Calculations on Cr₂Ti₃VP₆O₂₄ [No. 1] with r2SCAN+U yield an electron effective mass me* at 19° from a of 22 m₀ and a me* at 16° from the (010) plane normal of 47 m₀.
With r2SCAN+rVV10, we obtain for CuAsTe2 [Pnma] a me* along b of 0.17 m₀, an electron effective mass along the c axis of 0.44 m₀ and an effective electron mass in the a direction of 1.1 m₀.
With r2SCAN+rVV10, we obtain for Cs2Pm2PaSe6 [C2/m] a conduction-band effective mass 16° off the bc-plane normal of 1.1 m₀, a me* along b of 1.3 m₀ and an effective mass mn* for electrons 16° away from the c axis of 1.8 m₀.
Calculations on ScY₃Rb₄S₈ [No. 166] with r2SCAN+rVV10 yield an electron mass m* in the basal (ab) plane of 0.68 m₀ and an electron effective mass along the c axis of 0.95 m₀.